First-principles data

one Cs atom on defect-free freestanding single-layer GaS by r²SCAN+rVV10 (remark: not checked against measurements) -> penetration barrier through the sheet from the landing site 5.93 eV
hydrogenated amorphous silicon carbonitride (SiCN:H) with 39% H (modelled as Si36N22C28H54), reaction Si-C + H2O → Si-OH + H-C of one molecule with one Si-C bond, mean over 3 typical bonds by r²SCAN+rVV10 (remark: this method missed its lab check on reaction energies; the glass is a bond-switching model) -> overall reaction energy from the free gas molecule and guest-free glass to the product (negative if downhill) 0.53 eV
clean Co(0001) surface, reaction Hf(NMe2)4 → C8H23HfN4* + H* (by C-H scission; Hf(NMe2)4 = tetrakis(dimethylamido)hafnium) at a full inhibitor layer of (dimethylamino)trimethylsilane (bound by SiMe3(NMe2) → SiC5H14N* + ½ H2; 2.0 per nm²), less one molecule per cell,, 1.47 nm² cell by r²SCAN+rVV10 (remark: an unconfirmed saddle) -> partial charge of the reacting Co atom at the transition state from Bader analysis 0.07 e, partial charge of the reacting C atom at the transition state from Bader analysis 0.37 e, partial charge of the reacting H atom at the transition state from Bader analysis -0.22 e
zinc-blende GeSi (F-43m), Zr on Ge's site, ordered model, neutral, Zr relaxed off the site, 1e20 defects/cm³ by HSE06 (partly with r²SCAN force constants) + T-matrix and Boltzmann transport (remark: the same calculation in r2SCAN missed its lab check; from a small supercell, whose images affect the defect strongly; the real, disordered material conducts heat much less well) -> phonon thermal conductivity at 300 K with mean free paths limited to 20 nm by boundary scattering 7.23 W/(m K), phonon thermal conductivity at 300 K with mean free paths limited to 100 nm by boundary scattering 13.6 W/(m K), phonon thermal conductivity at 300 K with mean free paths limited to 1000 nm by boundary scattering 23.6 W/(m K)
polar orthorhombic (Pca21) HfO2 with Sm on 12.5% of the cation sites and compensating vacancies on 3.12% of the O sites, stress-free, one quasi-random Hf28Sm4O62 cell, uniform polarization reversal with the polar and spacer layers swapping roles by DFT-PBEsol (remark: not checked against measurements) -> barrier height for polarization switching 48.4 meV per formula unit, energy of the polarization-reversed state with respect to the starting state, for a fixed dopant arrangement 46.2 meV per formula unit, spontaneous polarisation along c, taken as half the switched charge 42.0 μC/cm2
the reaction Si2H6* → 2 SiH3* on Si-terminated CoSi2(111) precovered with 1.8 PF3 per nm², 1.12 nm² cell by RPBE//rev-vdW-DF2 (remark: the reactant is unbound in this method, so this means little) -> energy barrier for the surface reaction from the adsorbed initial state 1.16 eV
low-density amorphous InGaZnO4 (4.75 g/cm³), In atom (bonded to 5 O; 3.80 Å from the defect) at an O vacancy holding one H (charge -1; as H on metal; the missing O was bonded to 1 In, 1 Ga and 1 Zn; nearest metals Zn at 1.6 Å, Ga at 2.0 Å, In at 2.5 Å, Ga at 3.2 Å and Zn at 3.7 Å) by DFT-r2SCAN (remark: such values missed their lab check, which had only other elements; a learned potential made the glass; metals trap two of the electrons, and in HSE06 such forms are almost never as stable as charge +1) -> ¹¹⁵In quadrupolar coupling constant C_Q 252 MHz, asymmetry ηQ of the quadrupole coupling tensor 0.43
gas-phase dissociative ionization e⁻ + GaMe2(CH2Ph) → GaMe(CH2Ph) + CH3⁺ + 2 e⁻ by B2GP-PLYP-D3(BJ)//ωB97X-D3(BJ) (remark: not checked against measurements) -> reaction threshold energy from thermochemistry at 0 K 12.92 eV
Ru(C2H5)(CO) on the (10-15) surface of ruthenium by rev-vdW-DF2 -> adsorbate net charge from Bader charge analysis -0.46 e, adsorption-induced work function change at a coverage of one adsorbate per 1.35 nm² -0.28 eV, top harmonic vibrational frequency of the adsorbed species 3014 cm-1
low quartz (silicon(IV) oxide), phosphorus at the silicon position (P_Si), charge 0, spin 1/2, about C2 symmetry, nucleus: Si with 4 O at 1.61 to 1.62 Å, 3.02 Å from the atom with the most spin, mean of 2 alike by DFT-HSE06 (remark: this charge is never the stable one; the isotropic part lacks core polarization) -> smallest-magnitude principal value of the ²⁹Si hyperfine tensor 0.93 MHz, intermediate-magnitude principal value of the ²⁹Si hyperfine tensor 3.81 MHz, ²⁹Si principal hyperfine coupling constant of largest magnitude 4.57 MHz
monoclinic hafnium(IV) oxide, bromine at the oxygen position (Br_O), on the O site with 3 Hf neighbours at a mean 2.08 Å, net spin 1 μB at charge +2 and 0 μB at charge +1 by DD-r²SCAN (remark: it has rearranged away from the named sites; one charge is never the lowest (negative U)) -> mass-weighted atomic displacement between the relaxed +2 and +1 charge states 4.29 amu^½ Å, maximum displacement of any atom between the q = +2 and q = +1 geometries 0.31 Å
alpha-aluminum(III) oxide, tantalum at the aluminum position (Ta_Al) by DFT-r2SCAN -> d_min(Ta–O), q = 0 2.03 Å, off-center distance of the Ta dopant, charge state 0 0.08 Å, d_min(Ta–O), q = -1 2.11 Å, off-center distance of the Ta dopant, charge state -1 0.04 Å, d_min(Ta–O), q = -2 2.10 Å, off-center distance of the Ta dopant, charge state -2 0.19 Å
the reaction Si2H6* + Cl* → SiH3SiH2* + HCl* on Si-terminated NbSi2(10-12) by optB88-vdW//rev-vdW-DF2 (remark: not checked against measurements) -> reaction energy at infinite separation of the adsorbed species 0.85 eV
In-Ga-O in the amorphous phase (In:Ga at. ratio 1:1), O atom (neighbours Ga at 1.88 Å (which has 4 O), In at 2.12 Å (6 O), In at 2.25 Å (6 O); 1.91 Å from the defect) at an O vacancy (charge +1; the missing O was bonded to 1 In and 2 Ga; nearest metals Ga at 1.7 Å, Ga at 2.0 Å, In at 2.3 Å, In at 3.5 Å and In at 3.5 Å) by LAK on r²SCAN geometries (remark: a learned potential made the glass; this form is never the stable one in HSE06) -> s-projected atomic spin population (PAW sphere) 0.008 electrons, p-electron spin moment of the atom within its PAW sphere 0.082 electrons
In-Ga-Zn oxide (amorphous, 1:3:6 metal atomic ratio), O atom (bonded to 2 Ga and 2 Zn; 3.34 Å from the defect) at an O vacancy holding one H (charge -1; as H on metal; the missing O was bonded to 1 Ga and 2 Zn; nearest metals Ga at 1.5 Å, Zn at 1.7 Å, Zn at 1.8 Å, Zn at 2.7 Å and Ga at 3.3 Å) by HSE06 on r²SCAN geometries (remark: such values missed their lab check; a learned potential made the glass; metals trap two of the electrons, and in HSE06 such forms are almost never as stable as charge +1) -> ¹⁷O QCC (C_Q) -3.26 MHz
the reaction W(cyclo[CCHCHCHCH])(Cp)* → W(Cp)* + cyclo[CCHCHCHCH]* on W(110) by r²SCAN+rVV10//rev-vdW-DF2 (remark: the same calculation in rev-vdW-DF2 missed its lab check) -> energy barrier for the surface reaction from the adsorbed initial state 1.03 eV